rev-vdW-DF2 predicts that solid Hf(C9H27Si4)(NMe2)3 (C9H27Si4 has SMILES C[Si](C)(C)[Si-]([Si](C)(C)C)[Si](C)(C)C) (R3c molecular crystal with 2 formula units in the primitive unit cell) has a d_avg(Hf–N) of 2.017 Å, a d_avg(Hf–Si) of 2.735 Å, a shortest intermolecular H···H distance of 2.11 Å, a shortest C···H contact between neighbouring molecules of 3.02 Å and a shortest intermolecular C···C distance of 3.75 Å.

r2SCAN with a full core hole predicts that an O atom (neighbours Ga at 1.91 Å (which has 4 O), Zn at 2.07 Å (4 O), Zn at 2.09 Å (4 O), Zn at 2.12 Å (4 O)) in amorphous InGaZnO4 of low density (4.75 g/cm³) (defect-free, quenched sample 1, 1 eV broadening, energy scale calibrated to ZnO's measured peak) (remark: not checked against measurements; a learned potential made the glass) has an O K-edge absorption cross section at the 1st of 3 peaks of 1.27 Mb, a peak absorption cross section at the oxygen K edge (2nd peak out of 3) of 0.80 Mb and an O K-edge absorption cross section at the 3rd of 3 peaks of 0.76 Mb.

r2SCAN+rVV10//rev-vdW-DF2 predicts that Al(C2H5)2(acac) adsorbed on Al/Sc-terminated Al3Sc(111) (acac: acetylacetonate) (remark: the same calculation in rev-vdW-DF2 missed its lab check) has an adsorption energy (negative values indicate binding) of -1.57 eV and an energy of formation from Al(s), CH4(g), H2O(g) and H2(g) of 5.57 eV.

HSE06 on r2SCAN geometries gives an O atom (bonded to 2 In, 1 Ga and 1 Zn; 3.47 Å from the defect) at an O vacancy holding one H (charge -1; as H on metal; the missing O was bonded to 2 In and 2 Zn; nearest metals In at 2.2 Å, In at 2.2 Å, Zn at 2.5 Å, Zn at 2.9 Å and Zn at 3.0 Å) in amorphous In-Ga-Zn-O (In:Ga:Zn = 2:1:2) (remark: such values missed their lab check; a learned potential made the glass; it may ionize in a larger cell; metals trap two of the electrons, and in HSE06 such forms are almost never as stable as charge +1; includes a lasting rearrangement of the glass) a ¹⁷O quadrupolar coupling constant C_Q of -1.10 MHz.